Simulation summary

- Sc2CrH6 [Fm-3m], (111) surface, 11.2 Å film: HSE06 theoretical band gap 1.6 eV